First-principles data

cassiterite (SnO2), antimony–nitrogen defect pair (Sb_{Sn}–N_{O}), charge +1, spin 1/2, about Cs symmetry, nucleus: Sn with 6 O at 2.05 to 2.09 Å, 4.71 Å from the atom with the most spin by hybrid DFT (HSE06) (remark: the isotropic part lacks core polarization) => smallest-magnitude ¹¹⁹Sn A-tensor principal component 16.6 MHz, ¹¹⁹Sn hyperfine A-tensor eigenvalue with the second-largest absolute value 16.6 MHz, largest-magnitude ¹¹⁹Sn A-tensor principal component 18.5 MHz
reaction Sc(acac)3* → Sc(CH3C(O)CHC(CH2)O)(acac)2* + H* on Al/Sc-terminated Al3Sc(111) precovered with 6.9 H per nm², 2.03 nm² cell, acac: acetylacetonate by harmonic transition-state theory on rev-vdW-DF2 (remark: this method missed its lab check on clean surfaces' barriers; the search may have missed a lower arrangement of the layer; any barrier to entering the layer is left out; may be too fast, as any rise to the separated fragments isn't counted) => common logarithm of the reaction probability per surface collision from the gas phase at 300 °C, layer blocking not included 0.0
Ga_Hf defect near the interface between amorphous HfO2 and the amorphous InGaZnO4 beneath it, interface 2, depth 5.9 Å into a-HfO2, 7 oxygen neighbors by hybrid DFT (HSE06) (remark: one site in one model; involves a charge at which the stack's own anions bond to each other; this method missed its lab check) => (+1/-1) charge transition level above the a-InGaZnO4 VBM 1.57 eV, (+1/-1) charge transition level below the CBM of amorphous InGaZnO4 1.06 eV, (+1/-1) charge transition level above the a-HfO2 VBM 1.19 eV, (+1/-1) charge transition level below the CBM of amorphous HfO2 4.36 eV
gas-phase abstraction reaction of Ti(CH3)Cl3 with CH3 to give Ti(CH3)Cl2 and CH3Cl by CCSD(T)//ωB97X-D3(BJ) (remark: the same calculation in ωB97M-V missed its lab check on transition metals' reaction enthalpies) => ΔH_r(T = 298 K) 66.2 kJ mol⁻¹
amorphous InGaZnO4 with 6.9 OH per nm², band of the O-H stretch of hydrogen-bonded OH bonded to Ga and In (one mode per cell) at the reacting site before the step O-H* + O-AlCl2* → (O)2AlCl* + HCl (earlier: AlCl3 monomer binds at O-H and loses Cl as HCl), 1.2 nm² cell by rev-vdW-DF2 (remark: one small patch, and a learned potential made the glass; other bonds also changed, which the equation doesn't show) => mean bond distance of the stretching bonds 0.997 Å
4H-SiC (P63mc), Mg on Si's site next to interstitial F, on the hexagonal site of Si, net spin 0 μB at charge -1 and 1 μB at charge -2, in a metastable form at charge -1 by DFT (r2SCAN) (remark: a lower electronic state was found; one charge is never the lowest (negative U); one vibration describes it poorly; such values missed their lab check) => mean number of phonons emitted (Huang–Rhys factor) on relaxing in charge state -1 from the charge -2 geometry 25, effective phonon energy ħΩ in charge state -1, along the -1/-2 configuration coordinate 41 meV, effective phonon energy ħΩ in charge state -2, along the -1/-2 configuration coordinate 48 meV
hydroxylated m-HfO2(-111) (2.3 terminal OH and 2.3 μ-OH per nm²), band of the symmetric Hf-O stretch of OH bonded to two Hf (one mode per cell) at the reacting site after the step O-H* + MoOCl4 → O-MoOCl3* + HCl, A_cell = 1.3 nm² by DFT (PBEsol) (remark: not checked against measurements; other bonds also changed, which the equation doesn't show; the product may have lower forms; less sure, as it couples to atoms that were held) => surface-normal component of the infrared intensity per cell 2.3 km/mol
F on O's site in amorphous In-Ga-Zn oxide (In:Ga:Zn = 2:3:1), at an O site originally bonded to Ga at 1.88 Å, Ga at 2.02 Å, Zn at 2.12 Å, In at 2.22 Å by HISS (remark: a learned potential made the glass; not checked against measurements; one site in one model; includes a lasting rearrangement of the glass) => reaction energy E_r for occupying the vacant O site from ½F2 (charge state going from 0 to +1, electron chemical potential at the CBM, negative if downhill) -5.20 eV, reaction energy E_r for occupying the vacant O site from ½F2 (charge state going from +2 to +1, electron chemical potential at the CBM, negative if downhill) -5.22 eV
GaF3 (01-12) with one GaF3 unit added, reaction Ga(NMe2)2* + F* → GaF(NMe2)2(g) at the added Ga atom (originally bonded to 6 F), A = 2.01 nm² per surface cell by HSE06-D3(BJ)//r2SCAN+rVV10 (remark: not checked against measurements; a state may be metastable) => energy to desorb the etch product 3.86 eV
Ir (Fm-3m), cleavage through a sheet of W on Ir sites in the (111) plane, 3.91 W per nm² or 1 per 4 primitive cells of the plane, neutral cell, cut between atomic planes 2.22 Å apart, with W on the relaxed surface after cleaving by DFT (r2SCAN) => W Bader charge 1.18 e, closest W-Ir contact 2.636 Å, z(W) − z(topmost host atom) -0.03 Å
TiSi (Pnma, no. 62), tungsten on the titanium site (W_{Ti}), rich limits from the elemental reference phases or the onset of spontaneous vacancy formation, neglecting secondary compound phases by optB86b-vdW on r2SCAN geometries (remark: not checked against measurements) => defect formation energy of dissolved W, Ti-rich chemical potentials, bulk W reference 1.50 eV, defect formation energy of dissolved W, Si-rich chemical potentials, bulk W reference -0.05 eV
amorphous In-Ga-Zn oxide (In:Ga:Zn = 1:4:1), O atom (bonded to 2 In and 1 Ga; 3.13 Å from the defect) at an O vacancy holding two H (charge 0; as two H on metals; the missing O was bonded to 3 Ga; nearest metals Ga at 2.1 Å, Ga at 2.3 Å, Ga at 2.9 Å, Zn at 3.0 Å and Ga at 3.2 Å) by LAK on r2SCAN geometries (remark: such values missed their lab check; a learned potential made the glass; includes a lasting rearrangement of the glass) => ¹⁷O QCC (C_Q) 5.01 MHz
ZrSi2 (Cmcm, no. 63), chromium diffusion via vacancies, replacing Zr, paired with a vacancy on the Zr sublattice, axis lengths c < a < b by DFT (r2SCAN) (remark: not checked against measurements; may not be converged with the cell's size) => binding energy of the solute–vacancy pair (positive values mean binding) 0.06 eV
hydrogen-passivated Si(100)-2×1 surface with one H bonded to each dimer Si atom, reaction Si-H* + GaMe3 → Si-Me* + GaHMe2 (ligand's swap with surface hydrogen), lateral cell size 1.18 nm² by transition-state theory on RPBE//r2SCAN+rVV10 (remark: not checked against measurements) => log10 reaction rate (s⁻¹ per free site, from the gas, 1 Torr, 100 °C) -24.0, log10 reaction rate (s⁻¹ per free site, from the gas, 1 Torr, 200 °C) -19.0, log10 reaction rate (s⁻¹ per free site, from the gas, 1 Torr, 300 °C) -15.6, log10 reaction rate (s⁻¹ per free site, from the gas, 1 Torr, 400 °C) -13.3
amorphous InZnO_x (In/Zn = 5/1), In atom (bonded to 6 O; 3.11 Å from the defect) at interstitial H (charge -1; as H on metal; nearest metals In at 1.7 Å, In at 2.5 Å, In at 3.1 Å, In at 3.3 Å and In at 3.4 Å) by LAK on r2SCAN geometries (remark: such values missed their lab check, which had only other elements; a learned potential made the glass; usually not the lowest form at this charge; includes a lasting rearrangement of the glass) => QCC C_Q for In-115 -333 MHz
W(100) surface carrying 1.3 adsorbed fluorine atoms per nm², with no termination before adsorption, reaction HF(g) → F(surface) + 1/2 H2(g), A = 0.80 nm² per surface cell by rev-vdW-DF2//r2SCAN+rVV10 (remark: r2SCAN+rVV10 missed its lab check; r2SCAN+rVV10's magnetism here may be an artefact) => mean reaction energy between zero coverage and this coverage -1.73 eV
(111) face of bare gold, ordered monolayer of the thiol C11H24OS (R-SH → RS* + ½ H2, R = 11-hydroxyundecyl), 5.49 molecules per square nanometre, with 2 in the computational cell by r2SCAN+rVV10 on rev-vdW-DF2 geometries (remark: this kind of calculation missed its lab check; without the metal adatoms that real thiolates bind; such changes were mostly too negative; without the herringbone reconstruction) => ΔWF upon coating -0.82 eV
aqueous reaction of OH⁻ and N(CH3)4⁺ with Si(NH2)(OH)2-NHSiH3 (a model cluster for Si3N4) that breaks the Si–N bond, associative reaction path, 1 M etchant as a preformed complex, 3 added explicit waters by ωB97M-V/SMD//B3LYP-D4 (remark: this method missed its lab check) => electronic energy of the product complex relative to the isolated reactants -103.9 kJ mol⁻¹
clean c-TaN(100) with a distorted structure, surface Ta atom (bonded to 5 N, and to N of the adsorbate; 0.5 Å below the adsorbate-free surface's top heavy atom; one of 3 alike) beside intact adsorbed Hf(NEtMe)4, coverage 0.65 × 10¹⁴ cm⁻² by PBEsol ΔSCF on r2SCAN+rVV10 geometries (remark: its lab check passed, but had no case like this; the thin slab distorts; the surface is metastable, as it has a lower form; the slab is probably too thin, so it may be 0.4 eV off; its calibration, in a metal, may not carry over) => binding energy of the Ta 4f7/2 photoemission line (zero at the Fermi level, calibrated using one measured line) 23.78 eV
the reaction Cu(hfac)2* → Cu(hfac)* + hfac* on Al-terminated θ-CuAl2(001) precovered with 10.9 H per nm², 1.83 nm² cell, hfac: hexafluoroacetylacetonate by harmonic transition-state theory on optB88-vdW//rev-vdW-DF2 (remark: the same calculation in rev-vdW-DF2 missed its lab check on clean surfaces' barriers; the saddle has no imaginary mode on a rigid slab; the surface itself rearranges; the layer rearranges into a higher form than its reference, and a lower one may exist; may be too fast, as any rise to the separated fragments isn't counted) => common logarithm of the reaction probability per surface collision from the gas phase at 300 °C, layer blocking not included 0.0
α-Al2O3, copper–gallium defect pair (Cu_{i}–Ga_{Al}), charge 0, spin 1/2, about C3 symmetry, nucleus: O with 3 Al at 1.84 to 2.04 Å and 1 Ga at 1.92 Å, 1.92 Å from the atom with the most spin, mean of 3 alike by r2SCAN on HSE06 geometries (remark: this charge is never the stable one; in a test radical the isotropic part was over 25% off the all-electron value) => ¹⁷O hyperfine coupling (A_xx + A_yy + A_zz)/3 -40.9 MHz, anisotropic part b of the ¹⁷O hyperfine interaction (A∥ = a_iso + 2b) -5.65 MHz
zinc-blende GaP (F-43m, no. 216), hydrogen–tellurium defect pair (H_{i}–Te_{P}), charge +1, spin 1/2, about Cs symmetry, nucleus: H with 1 P at 1.50 Å, part of the defect, 4.13 Å from the atom with the most spin by DD-PBE0 on HSE06 geometries (remark: this charge is never the stable one) => isotropic ¹H HFCC a_iso 375 MHz, ¹H dipolar hyperfine coupling T (A∥ = a_iso + 2T) 1.01 MHz, Voronoi spin population of the atom 0.193 electrons
InAl3P4 (P-43m, no. 215), tantalum on the indium site (Ta_{In}), ordered phase of the alloy by r2SCAN with HSE06 band edges (remark: such peaks were too low in GaN) => E_em (radiative h⁺ capture, initial charge 0) 1.14 eV
gas-phase dissociative ionization e⁻ + Cu(dmae)2 → Cu(dmae) + dmae⁺ (rearranged) + 2 e⁻, dmae: 2-dimethylaminoethoxo by r2SCAN-D4//ωB97X-D3(BJ) (remark: not checked against measurements) => thermochemical threshold at 0 K 8.82 eV